CsLi2PuBr6 (R3); r2SCAN+rVV10; mean electron mass 46.00 m_e
Ta6Mn7 (R-3m); r2SCAN meta-GGA; states at Fermi level with spin-orbit coupling 0.85 per eV per atom; cohesive energy with spin-orbit coupling 5.30 eV/atom
Pt3Cu4 (Imm2); r2SCAN meta-GGA; permittivity at 633 nm (ε1) -12; permittivity at 633 nm (ε2) 19
Cs2Cu3SnF12 (P21/c); r2SCAN meta-GGA; sizes of spin moments (with spin-orbit coupling, Cu) 0.75 μB
IrZn$_2$Si (No. 194); r2SCAN meta-GGA; unscreened plasma energy of free electrons 5.70 eV; least unscreened plasma energy over polarisations 2.59 eV; lowest plasmon 18.14 eV; sunlight absorbed by an opaque piece 50 %; daylight through a 10 nm film 38 %; width of hyperbolic range 0.26 eV
Ca2ZrTaN4 (P2/m); r2SCAN meta-GGA; bulk modulus 194 GPa
CuHg2TeO6 (C2/m); r2SCAN shifted to the HSE06 gap; computed onset above band gap 0.93 eV; onset of direct absorption at 10 per μm 2.63 eV; direct absorption at 589 nm 0.30 per μm; efficiency of an ideal solar cell 0.5 μm thick by direct absorption 11.6 %
UHfTe$_4$ (No. 10); r2SCAN+rVV10; nearest neighbours (Hf–Te) 2.89 Å; nearest neighbours (U–Te) 3.04 Å